Calculated properties

compound & case & method & remark & stable charge with the Fermi level at the VBM of GaN [e] & stable charge with the Fermi level at the CBM of GaN [e] \\
\hline
oxygen vacancy near the SiO2/GaN(1-100) interface & d = 0.7 Å from interface 1 into a-SiO2, first shell 1 Ga / 1 Si & hybrid DFT (HSE06) & one site in one model; shallow levels aren't counted & 2 & 0.00 \\